Computed values

Rh(CH2CHCH2)(CO)2(ads) → Rh(CH2CHCH2)(CO)(ads) + CO(ads) on O-covered Rh(111), initial O coverage 7.9 atoms nm⁻², A = 1.01 nm²; rev-vdW-DF2 (remark: this method missed its lab check on clean surfaces' barriers; the layer rearranges into a higher form than its reference, and a lower one may exist; the saddle has no imaginary mode on a rigid slab; the search may have missed a lower arrangement of the layer); activation barrier from the adsorbed reactant: 0.55 eV